Simulation summary

r2SCAN+rVV10 predicts that the band of the antisymmetric deformation of CH3 bonded to O (6 modes per cell) at the reacting site after the step O-H* + Si(nPr)(OMe)3 → O-Si(OMe)3* + C3H8 on amorphous SiO2 with 4.1 OH per nm² (1.5 nm² cell) (remark: such values missed their lab check in r2SCAN+rVV10; one small patch, and a learned potential made the glass; the product may have lower forms) has a harmonic wavenumber of the band's lowest mode of 1483 cm-1 and a harmonic wavenumber of the band's highest mode of 1496 cm-1.

DFT-HSE06 predicts that a barium substitutional on lithium in ferroelectric LN (space group R3c) (Δμ$_i$ = 0 for all elements, relative to the elemental phases) (remark: not checked against measurements) has a formation energy with Fermi level in mid gap of -0.24 eV, a most stable charge with Fermi level in mid gap of 1 e, a formation energy with Fermi level at valence band top (charge +1) of -2.81 eV and a formation energy with Fermi level at valence band top (charge 0) of 1.73 eV.

DD-PBE0 on HSE06 geometries predicts that an osmium substitutional on hafnium in monoclinic hafnia (charge 0, spin 1, about C1 symmetry, nucleus: Hf with 7 O at 2.04 to 2.22 Å, 3.17 Å from the atom with the most spin) has a net spin on the atom (in its Voronoi cell) of 0.002 electrons.

DFT-HSE06 gives B on Mg's site next to Ga on Mg's site in MgO (space group Fm-3m) (charge +1, spin 1/2, about Cs symmetry, nucleus: O with 6 Mg at 2.09 to 2.12 Å, 2.99 Å from the atom with the most spin) (remark: this charge is never the stable one) a principal ¹⁷O hyperfine value (smallest in size) of -7.23 MHz, a principal ¹⁷O hyperfine value (middle in size) of -7.23 MHz, a principal ¹⁷O hyperfine value (largest in size) of -8.30 MHz and a core-polarization part of the isotropic ¹⁷O hyperfine coupling of -0.15 MHz.